Calculated properties

When HgSSe4Zn4 (R3m, No. 160) (-0.5% biaxial strain in the (10-10) plane) is calculated with MACE-MPA-0 (machine-learned potential), the cell volume per atom is 24 Å^3/atom. We ran HISS on C2GeSnTa2 (I-4m2, No. 119) and found that its cell volume per atom is 17 Å^3/atom. When Cl6HgNa2Pb (R3, No. 146) (-0.75% uniaxial strain along [1-100]) is calculated with MACE-MPA-0 (machine-learned potential), the cell volume per atom is 28 Å^3/atom. When ThCr2Si2-type SrCo2Si2 (I4/mmm) (+0.5% biaxial strain in the (001) plane) is calculated with PBEsol, the cell volume per atom is 16 Å^3/atom.